## Ga5P2As3 (R3m)
DFT-PBE results
formation energy: -0.37 eV/atom

## GaAl3Sb2As2 (Pm), neutral antimony monovacancy (VSb) (site 1 of 2), supercell of 32 atoms
DFT-PBEsol results
remark: doubtful: the moment doesn't fit the electron count, so bands are partly filled on this k-mesh
net spin moment of the cell: 0.850 μB
largest spin moment on one atom: 0.151 μB

## Ti4NbN5 (R-3m), oxygen replacing nitrogen (ON) (site 2 of 3), with 6.67% oxygen
DFT-PBE results
density of states within about 0.4 eV of the Fermi level: 0.426 states/eV per atom

## MnNi3Ti2O8 (R-3m)
SevenNet-0 (machine-learned potential) results
transverse speed of sound in a polycrystal: 3.295 km/s
elastic Debye temperature: 495.7 K

## MoSSe (P63mc)
PBE+D3(BJ) results
hole mass (harmonic mean over directions): 0.793 m_e

## NaNO2 (Imm2), neutral N vacancy, 32-atom cell, from the pure elements
SevenNet-l3i5+D3(BJ) (machine-learned potential) results
formation energy: 1.77 eV

## HfZrN2 (P-6m2)
DFT-PBEsol results
elastic constant C33: 562.6 GPa
elastic constant C44: 128.4 GPa
Poisson's ratio (Hill average): 0.250
longitudinal speed of sound in a polycrystal: 6.806 km/s
transverse speed of sound in a polycrystal: 3.930 km/s
elastic Debye temperature: 574.4 K

## Y2ScAlN4(11-20) slab (R3m), t_film = 8.1 Å
DFT (LDA) results
ionization energy: 3.01 eV